DFT results

Within r²SCAN+U+rVV10, Na3MoCl6 in P-31c (at 300 K) is found to have an a-axis lattice thermal conductivity of 0.92 W/(m K), a lattice thermal conductivity along [010] of 0.92 W/(m K) and a lattice part of the thermal conductivity along c of 1.1 W/(m K). Within r²SCAN+U, Ga2CrSbO8 in Cmmm (for T = 300 K) is found to have a percentage ratio of third-order to harmonic forces under classical thermal sampling of 14, a percentage of the inverse lifetime of heat-carrying phonons due to four-phonon collisions of 6 and a coherences' conductivity κC as a percentage of total lattice thermal conductivity of 4. Within r²SCAN+rVV10, CsBr3 in Pnma is found to have a phonon cut-off frequency ν_max of 230 cm-1, a highest LO phonon frequency at Γ of 230 cm-1, a mean vibrational frequency of 83 cm-1, a θD (from mean phonon frequency) of 159 K, a largest phonon DOS gap of 36 cm-1 and an E_ZPE of 15.4 meV atom⁻¹. Within r2SCAN, BaSrMgTeO6 in F-43m is found to have a mean onsite force constant of the barium atoms of 150 N/m, a mean onsite force constant of the strontium atoms of 77 N/m, a mean onsite force constant of the magnesium atoms of 142 N/m, a mean onsite force constant of the tellurium atoms of 774 N/m and a mean onsite force constant of the oxygen atoms of 198 N/m. Cs2AgTaS4 in Fddd was studied in r²SCAN and r²SCAN+rVV10, where its electronic contribution to the dielectric constant equals 3.79, its lattice contribution to the static dielectric constant equals 2.45, its real part of the refractive index equals 1.95, its double refraction equals 0.252, its below-gap reflectance equals 0.103 and its electronic polarizability volume equals 29.3 Å³ per formula unit. BiMnO3 in C2/c (at 300 K) was studied in r²SCAN+U, where its κL ∥ a (within one 100 nm grain) equals 2.1 W/(m K), its intragranular κ_lat along the b axis (grain size 100 nm) equals 1.9 W/(m K) and its single-grain lattice thermal conductivity κl (c axis, 100 nm grain) equals 1.9 W/(m K). Cu2ZnSnS4 in Pmn21 (for T = 300 K) was studied in r2SCAN, where its percentage ratio of third-order to harmonic forces under classical thermal sampling equals 22, its percentage of the inverse lifetime of heat-carrying phonons due to four-phonon collisions equals 17 and its coherences' conductivity κC as a percentage of total lattice thermal conductivity equals 2. Within r²SCAN+SOC, hole carriers in Al2(CN2)3 in R-3c is found to have a S at carrier concentration 1e+18 cm⁻³ and T = 600 K of 790 μV/K, a S at carrier concentration 1e+19 cm⁻³ and T = 600 K of 592 μV/K, a S at carrier concentration 1e+20 cm⁻³ and T = 600 K of 394 μV/K and a S at carrier concentration 1e+21 cm⁻³ and T = 600 K of 200 μV/K. Within r²SCAN+rVV10, NbS3-HP (for T = 300 K) (remark: metallic, and in good metals electrons carry most of the heat; the lattice part leaves out scattering by electrons, so may be too high) is found to have a lattice thermal conductivity κL of 7.8 W/(m K), a κL (isotopically pure) of 7.9 W/(m K), a lattice thermal conductivity at a grain size of 100 nm of 4.8 W/(m K), a thermal diffusivity of the lattice of 4.1 mm²/s, a CV of 1.91 MJ/(m³ K) and a heat-capacity-weighted anharmonic phonon linewidth as a percentage of frequency of 0.84. Within r²SCAN+rVV10, K3AsS3 in P213 is found to have a mean onsite force constant of the potassium atoms of 35 N/m, a mean onsite force constant of the arsenic atoms of 189 N/m and a mean onsite force constant of the sulfur atoms of 91 N/m. Electrons in YbAuBi in P63mc was studied in r²SCAN+SOC (remark: The undoped crystal's own electrons and holes change the coefficient by 10 μV/K or more up to 10²¹ per cm³ at 300 K, up to 10²¹ at 600 K and up to 10²¹ at 900 K, and the second set's often at heavier doping and lower temperature too. Those values hang on the overlap, and on giving electrons and holes the same relaxation time. r2SCAN can close a real gap), where its S at carrier concentration 1e+18 cm⁻³ and T = 900 K equals -96 μV/K, its S at carrier concentration 1e+19 cm⁻³ and T = 900 K equals -96 μV/K, its S at carrier concentration 1e+20 cm⁻³ and T = 900 K equals -95 μV/K and its S at carrier concentration 1e+21 cm⁻³ and T = 900 K equals -86 μV/K. β-BiI was studied in r²SCAN+rVV10, where its u_rms(Bi) along a at 298 K equals 0.152 Å, its √⟨u_b²⟩ of Bi at 298 K equals 0.131 Å, its u_rms of Bi along c at 298 K equals 0.141 Å, its u_rms(I) along a at 298 K equals 0.146 Å, its √⟨u_b²⟩ of I at 298 K equals 0.133 Å and its u_rms of I along c at 298 K equals 0.198 Å.